Calculated properties

CuH2S4 (C2/m) by r2SCAN+rVV10 => energy of formation -0.07 eV per atom
hafnium titanium nitride (HfTi2N3) (P6_3/mmc) by r2SCAN meta-GGA => energy of formation -1.85 eV per atom
barium lanthanum oxide (BaLa2O4) (R-3m) by r2SCAN+U => energy of formation -3.50 eV per atom
B1 lutetium nitride by r2SCAN+rVV10 => energy of formation -2.16 eV per atom [measured: formation enthalpy -72.2 kcal/mol (NaCl type)]